WSeTe, 2D form, +1.2% biaxial strain in its plane | r²SCAN (remark: doubtful) | CBM depth below vacuum 4.26 eV